DFT results

[HSEsol] YFBr₂, Te-for-Br substitution in a sheet, 1 out of 18: electron affinity = 5.2 eV
[r2SCAN+rVV10] Tl5InS4 in C2/m, sheet, 2 layers: electron affinity = 3.9 eV
[HSE06] Hf2Pt2S3Se5, neutral S-on-Pt antisite in a sheet, 36-atom cell (remark: doubtful): electron affinity = 4.7 eV
[HLE16] (010)-oriented In₄GaPAs₄ surface in Cm, 4.2 Å slab: electron affinity = 4.3 eV
[HISS+SOC] Ga₂TeSe in Pnma, two-dimensional (2D) nanosheet, 1 layer thick: electron affinity = 3.6 eV
[r²SCAN] (100)-oriented Al₃PAs₂ surface in C2, 17.8 Å slab: electron affinity = 4.3 eV
[TASK] Au₂BrI in P4₂cm, two-dimensional (2D) nanosheet, 1 layer thick (remark: doubtful): electron affinity = 2.5 eV
[r²SCAN] (100)-oriented YSc₂N₃ surface in P4/nmm, 9.8 Å slab: electron affinity = 2.3 eV
[rev-vdW-DF2] (100)-oriented MgZn₂S₂Se surface in Imm2, 7.8 Å slab: electron affinity = 3.8 eV
[GGA-PBEsol] PtGaS in P21, (100) surface, 11.0 Å film: electron affinity = 5.0 eV
[r2SCAN+D3(BJ)] CaS₂C₂O₆F₆ in R3̄, two-dimensional (2D) nanosheet, 1 layer thick (remark: doubtful: two programs disagree under rVV10): electron affinity = 0.9 eV
[optB86b-vdW] (112̄0)-oriented CsSnBi surface in P6₃mc, 9.2 Å slab: electron affinity = 3.0 eV